First-principles data

- PTa (space group I41md, #109), freestanding [100]-oriented nanowire, 1.7 nm in diameter,, wire stoichiometry Ta24P24, 48 atoms in the 1D unit cell: RPBE on rescaled r²SCAN geometries maximum atomic magnetic moment 0.46 μB, lowest signed atom-resolved magnetic moment (positive along the largest moment) -0.30 μB, sum of local magnetic moments per 48-atom cell 1.04 μB
- rutile GeO2 (space group P42/mnm), Ni on Ge's site, charge -2, spin 1, about D2h symmetry, nucleus: Ge with 6 O at 1.81 to 1.93 Å, 2.84 Å from the atom with the most spin, mean of 2 alike: DD-PBE0 on HSE06 geometries nuclear quadrupole coupling constant CQ of ⁷³Ge -30.8 MHz, atomic spin population (Voronoi partitioning) 0.000 electrons
- Ge(111), with one F on each top Ge atom, etch step F(g) → F (on the site's own Ge), with none of the surface's bonds parted (the first reaction of F• near the Ge-Ge back bond of (*Ge)2GeF2; once the site has reacted with 1 F2), 1.25 nm² cell: r²SCAN+rVV10 (remark: this method missed its lab check on barriers; an adsorbed atom starts beneath the surface; another bond may react more easily; no saddle was found; semilocal DFT tends to lower or remove radicals' barriers) barrier height measured from the initial state of the reaction path 0.00 eV
- Ag (space group Fm-3m), Pt on Ag's site at the coherent twin boundary on (111): r²SCAN (VASP) (remark: this method missed its lab check) change in fault energy per 1% of sites, estimated for a dilute random solid solution 0.5 mJ/m²
- amorphous HfO2 with 6.7 OH per nm², reaction O-Zr(C5H5)(NMe2)2* + H2O → O-Zr(C5H5)(NMe2)(OH)* + HNMe2 (co-reactant's ligand exchange; following O-H* + ZrCp(NMe2)3 → O-Zr(C5H5)(NMe2)2* + HNMe2; the grafted Zr is bonded to one O and one OH of the surface), 1.19 nm² cell: r²SCAN+rVV10 (remark: one patch of a glass that a learned potential made) difference in surface-normal dipole per cell, reacted surface without any gaseous product minus the step's starting surface (positive towards the vacuum) 0.04 e Å
- reaction MoCp2Cl2* → MoCpCl2* + (Cp)* on Mo(110) precovered with 14.3 Zn per nm², 1.75 nm² surface supercell: optB88-vdW//rev-vdW-DF2 (remark: the same calculation in rev-vdW-DF2 missed its lab check on clean surfaces' barriers; the path may rise further; only an estimate, as no saddle converged) transition-state energy relative to the adsorbed reactant 1.47 eV, transition-state energy relative to the gas-phase reactant 0.11 eV
- amorphous InGaO_x (In/Ga = 1/5), Ga atom (with a share of the trapped electrons; neighbours O at 1.87 and 1.92 Å; H at 1.69 Å; nearest metal Ga at 2.47 Å; 1.69 Å from the defect) at an O vacancy with one H 2.8 Å away (charge -1; as H on metal; the missing O was bonded to 3 Ga; the metals nearest to the vacant site are Ga at 1.5 Å, Ga at 1.7 Å, Ga at 2.2 Å, Ga at 3.2 Å and Ga at 3.3 Å): r2SCAN (remark: such values missed their lab check; a learned potential made the glass; metals trap two of the electrons, and in HSE06 such forms are almost never as stable as charge +1) ⁷¹Ga QCC (C_Q) -20.8 MHz, electric-field-gradient (EFG) asymmetry η 0.76
- AlN (space group P63mc, #186), (0001) cleavage, wurtzite, cleaved between planes 1.90 Å apart, Al-terminated on one face and N-terminated on the other: PBEsol on rescaled r²SCAN geometries (remark: not checked against measurements; may depend on the slab's thickness) work of cleavage into two relaxed (1×1) surfaces 7.20 J m⁻², unrelaxed work of separation (both surfaces combined) 7.70 J m⁻²
- a parallel bilayer of GaS sliding from AbbA BccB to AbbA CaaC stacking, at +2% biaxial strain, sites lettered from the bottom, anions in capitals: LDA (remark: the same calculation in r2SCAN+rVV10 missed its lab check) FK-model width of a shear domain boundary 4.00 nm
- one Sn adatom on O/TiN(111) (θ_O = 1 ML, O on the sites of the next N layer): r²SCAN+rVV10 (remark: this method missed its lab check on barriers; an idealized termination) lowest hopping diffusion barrier 0.335 eV
- rutile TiO2 codoped with 2 Zn_Ti and 4 Sb_Ti per 12 f.u., lowest arrangement found, stress-free, space group Cmmm: r²SCAN+rVV10 (remark: not checked against measurements) effective coordination number of Sb 5.9, max. Sb displacement from ideal site 0.05 Å, average length of the bonds to zinc 2.073 Å, shortest Zn–ligand distance 2.049 Å, effective coordination number of Zn 6, max. Zn displacement from ideal site 0.00 Å
- heavily vanadium-doped 3C-SiC (F-43m) with 1.56% silicon-site substitution (7.6×10²⁰ cm⁻³), non-SOC calculation, ordered array of charge-neutral dopants, undoped r2SCAN cell parameters, dopant point group -42m: LAK on r²SCAN geometries (remark: not checked against measurements; another form is close in energy, and other methods may prefer it) mean energy of the minority-spin V d level in the conduction band above the valence band edge 3.42 eV, minority-spin V d conduction-band level bottom above the VBM 2.72 eV, top of the minority-spin V d-derived conduction-band states, measured from the valence band maximum 4.04 eV, minority-spin V d-level occupancy in the CB 0.0 %, V-projected weight of the minority-spin V d level within the conduction band 57 %
- α-cristobalite SiO2(101) with 4.9 single silanols per nm², band of the O-H stretch of hydrogen-bonded OH bonded to Si (one mode per cell) at the reacting site before the step B-O-H* + Hf(NMe2)4 → B-O-Hf(NMe2)3* + HNMe2 (earlier: BCl3 binds at O-H and loses Cl as HCl, then H2O replaces the grafted group's Cl with OH, releasing HCl (twice)), 1.6 nm² cell: r²SCAN+rVV10 (remark: such values missed their lab check in r2SCAN+rVV10) harm. freq. 3595 cm⁻¹, ν̃_harm with H replaced by ²H 2621 cm⁻¹
- single-layer AlInSSe2 with the α-In2Se3 structure, layer sequence Se–Al–S–In–Se from the bottom, ref. polar phase with the 4-coordinated metal on the bottom, AbCaB stacking with both metals 6-coordinated and the central anion centred, polar-phase lattice constant: HSE06 on r²SCAN+rVV10 geometries (remark: not checked against measurements) total-energy difference E − E(polar) 584.65 meV per 5-atom cell
- β-N4Si3, Ir interstitial defect, net charge +2, spin state S = 1/2, defect symmetry ~Ci: PBEsol on HSE06 geometries spin population summed over all Ir atoms 0.67 electrons, spin population summed over all N atoms 0.32 electrons, spin population summed over all Si atoms 0.01 electrons
- surface-fluorinated rutile-type SnO2(110) with an areal F density of 9.3 nm⁻², ligand transfer F* + TiCl4 → Cl* + TiFCl3, which hands Cl to a top Sn atom (originally bonded to 5 O and 1 F), surface unit cell of 1.29 nm²: RPBE//r²SCAN+rVV10 (remark: r2SCAN+rVV10 missed its lab check on barriers; a higher saddle may lie on the way; sensitive to the slab's thickness) forward activation barrier starting from the adsorbed reactant 0.64 eV, TS energy relative to separated reactants 1.19 eV, energy barrier of the back reaction from the adsorbed products 0.98 eV
- AlCTa2 (space group P63/mmc, #194), vacancy-mediated migration of Mo, substituting for Al, as a complex with a vacant Al site: r2SCAN Mo magnetic moment in the lowest-energy configuration 0 μB, relaxation volume in the lowest-energy state 1.3 Å^3, minimum Mo-Ta distance in the ground state 2.80 Å, minimum Mo-Al distance in the ground state 2.92 Å
- amorphous In-Ga-Zn oxide (In:Ga:Zn = 1:1:2), Zn atom (neighbours O at 1.93, 1.96, 2.01 and 2.01 Å; nearest metal Zn at 2.68 Å; 3.13 Å from the defect) at an O vacancy holding one H (charge 0; as H on metal; the missing O was bonded to 1 In and 2 Zn; nearest metals Zn at 1.7 Å, Zn at 2.0 Å, In at 2.3 Å, Zn at 3.0 Å and Zn at 3.1 Å): LAK on r²SCAN geometries (remark: a learned potential made the glass; this form is never the stable one in HSE06) site-projected s spin magnetisation (PAW sphere) 0.001 electrons, p-orbital spin population in the atom's PAW sphere 0.001 electrons, d-orbital spin population in the atom's PAW sphere 0.002 electrons
- H2O2* → OOH* + H* on Rh(111) already carrying 9.9 × 10¹⁴ CO/cm², 1.01 nm² surface supercell: RPBE//rev-vdW-DF2 (remark: the reactant is unbound in this method, so this means little) transition-state energy relative to the adsorbed reactant 1.21 eV
- amorphous In-Ga-Zn oxide (In:Ga:Zn = 10:1:1), In atom (bonded to 5 O; 3.82 Å from the defect) at an O vacancy holding one H (charge +1; as H on metal; the missing O was bonded to 2 In and 1 Ga; nearest metals In at 1.8 Å, In at 2.2 Å, Ga at 2.8 Å, In at 3.2 Å and In at 3.6 Å): r2SCAN (remark: such values missed their lab check, which had only other elements; a learned potential made the glass) ¹¹⁵In NMR quadrupolar coupling parameter C_Q -196 MHz, electric-field-gradient (EFG) asymmetry η 0.81
- MgO, B dopant on a Mg site paired with a B dopant on a Mg site, charge +2, Ci symmetry, local vibrational mode: the 7th highest of 8, shared by the defect's B and B: r2SCAN KE(B)/KE(mode) for one of the defect's two B atoms 0.31, fractional contribution to the mode's kinetic energy from the defect's other boron atom 0.28, mode kinetic energy fraction on O at 1.38 Å from the defect B atom (higher value of 2 such neighbors) 0.04, mode kinetic energy fraction on O at 1.41 Å from the defect B atom (higher value of 2 such neighbors) 0.04, fraction of the mode's kinetic energy on an O atom 1.38 Å from the defect's B (smaller fraction of 2 such atoms) 0.04, fraction of the mode's kinetic energy on an O atom 1.41 Å from the defect's B (smaller fraction of 2 such atoms) 0.04
- the reactant complex of the gas-phase protolysis Sn(CH3O)Cl + CH3OH → Sn(CH3O)2 + HCl, singlet: ωB97X-D3(BJ) r(Sn–Cl) of the scissile bond 2.41 Å, Sn-Cl Mayer bond order (bond broken by the reaction) 0.87, r(H–O) of the scissile bond 0.98 Å, H-O Mayer bond order (bond broken by the reaction) 0.89, d(Sn–O) for the bond formed by the reaction 2.33 Å, Mayer bond index of the Sn-O bond that the reaction creates 0.33
- diffusion of the pair of substitutional Cu and a vacancy on Ta sites along the (0001) twin boundary in WC-type TaN: RPBE (remark: not checked against measurements; not relaxed in its magnetic state) E_segr vs the same defect in bulk TaN (<0 = bound) -1.35 eV
- NTi2 (space group P42/mnm, #136), vanadium dopant on a Ti site: r2SCAN local magnetic moment on V 0 μB, V_rel -2.9 Å^3, minimum V-N distance 2.03 Å
- non-crystalline In–Ga–Zn oxide with [In]:[Ga]:[Zn] = 3:2:1, Zn atom (bonded to 4 O; 3.93 Å from the defect) at interstitial H (charge +1; as a hydroxyl; nearest metals Ga at 2.3 Å, Zn at 2.5 Å, Ga at 2.7 Å, In at 2.7 Å and Ga at 3.0 Å): HSE06 on r²SCAN geometries (remark: such values missed their lab check; a learned potential made the glass; the sign means little, as η is near 1) ⁶⁷Zn C_Q -20.7 MHz
- SiH3N(CH3)2 adsorbed on the Si-terminated (10-12) face of NbSi2 after preadsorption of 3.9 CH3O species per nm², 1.53 nm² surface supercell: rev-vdW-DF2 (remark: this method missed its lab check on clean surfaces; an adsorbed state may be short-lived) ΔE_ads (negative for stable adsorption) -1.19 eV
- zincblende CSi, Mg dopant on a Si site, 3C polytype, charge +1, spin 3/2, about Td symmetry, nucleus: Si with 4 C at 1.88 Å, 4.61 Å from the atom with the most spin, mean of 12 alike: DD-PBE0 on HSE06 geometries (remark: the isotropic part lacks core polarization) ²⁹Si isotropic hf coupling (Axx + Ayy + Azz)/3 0.07 MHz, ²⁹Si anisotropic hyperfine parameter b (with A∥ = a + 2b) -0.43 MHz
- Si-site vacancy in the interface region of Al2O3 on a 4H-SiC(0001) substrate, 1.4 Å into the 4H-SiC from interface 2, the C face, (000-1), of 4H-SiC against Al2O3, at a site bonded to 4 C, Fermi level at the VBM of 4H-SiC, against Si: HISS (remark: one site in one model; the defect moves or rebonds away from this site; includes a wider rearrangement of the stack; not converged with the cell's size; not checked against measurements) defect formation energy in charge state +2 -2.04 eV
- amorphous Ga-Zn oxide (Ga:Zn = 1:5), O atom (neighbours Zn at 1.87 Å (which has 2 O), Zn at 1.89 Å (4 O), Zn at 1.89 Å (4 O); 5.05 Å from the defect) at an O vacancy holding one H (charge 0; as H on metal; the missing O was bonded to 2 Ga and 1 Zn; nearest metals Ga at 1.7 Å, Zn at 2.0 Å, Ga at 2.9 Å, Zn at 3.0 Å and Zn at 3.3 Å): HSE06 on r²SCAN geometries (remark: not checked against measurements; a learned potential made the glass; it may ionize in a larger cell; this form is never the stable one in HSE06) ¹⁷O a_iso -58.5 MHz, ¹⁷O hyperfine tensor eigenvalue closest to zero -52.5 MHz, ¹⁷O hyperfine tensor eigenvalue of second-largest magnitude -52.9 MHz, ¹⁷O hyperfine principal value (largest in magnitude) -70.2 MHz
- interstitial hydrogen in amorphous indium gallium zinc oxide (In:Ga:Zn = 1:1:4), structure 2, 156 atoms per cell: HSE06 (relaxed in HSE06) + transition-state theory with r²SCAN prefactors (remark: a learned potential made the glass; the activation energy is too high, to judge by measurements) log10 of the diffusion pre-exponential factor D0 in cm²/s, charge state +1, 100 to 400 °C -1.0
- O vacancy with 2 N in place of 2 O beside it near the interface of HfO2 on Si(001), located 0.3 Å into the amorphous HfO2 film from interface 1, the upper (001) silicon surface: TASK (remark: one site in one model; a metastable level in HSE06; includes a wider rearrangement of the stack; its rebonding leaves an atom further out short of a bond; the same calculation in HSE06 missed its lab check) (-1/-2) charge transition level above the Si VBM 0.66 eV
- amorphous InZnO_x (In/Zn = 5/1), O atom (bonded to 2 In and 2 Zn; 3.25 Å from the defect) at an O vacancy (charge +2; the missing O was bonded to 2 In and 2 Zn; nearest metals Zn at 2.3 Å, In at 2.4 Å, In at 2.4 Å, Zn at 2.7 Å and In at 3.8 Å): r2SCAN (remark: not checked against measurements; a learned potential made the glass; without the cell's charged background, about 0.2 eV higher per unit of positive charge; with the core hole its sign may differ) ΔEB(O 1s, initial state) with respect to the pristine-film O average 0.09 eV, initial-state oxygen 1s core-electron binding energy minus that of the same atom without the defect 0.12 eV